DFT results

When triclinic C3H8N10O (P-1) is calculated with r2SCAN+rVV10, the energy separation between the two highest valence bands is 0.02 eV.

We ran DFT-r2SCAN on monoclinic Ba2CaRe2N6 (C2/m) and found that its energy separation between the two highest valence bands is 0.08 eV.